We ran DFT (r2SCAN) on Sr4ScIn5 in P4/mmm, no. 123 and found that its real part of the relative permittivity at 633 nm is -6.7 and its imaginary part of the dielectric constant at a wavelength of 633 nm is 15.
When AuZr2O2 in I4/mmm, no. 139 is calculated with DFT (r2SCAN), the abs. cross section per particle volume (small sphere in water, 400–700 nm) is 30 μm²/μm³ and the abs. cross section per particle volume (small sphere in water, 700–1350 nm) is 7.5 μm²/μm³.
We ran r2SCAN+rVV10 on BaCuSb3 in Cmcm and found that its n(Ba 5p) per atom summed over filled states is 6.0, its normalized first moment of the occupied Ba 5p projected density of states about EF is -14.10 eV, its n(Cu 3d) per atom summed over filled states is 9.8, its normalized first moment of the occupied Cu 3d projected density of states about EF is -3.33 eV, its n(Sb 5s) per atom summed over filled states is 1.8 and its normalized first moment of the occupied Sb 5s projected density of states about EF is -9.33 eV.
We ran r2SCAN+U+rVV10 on C12H24Ca2CoN6O24 in P-1, no. 2 and found that its modulus of elasticity in shear is 13.0 GPa, its elastic modulus is 33.6 GPa, its Poisson ratio (ν) is 0.29, its ρ is 1.98 g cm⁻³, its inverse volume compressibility is 24.9 GPa and its A^U is 2.4.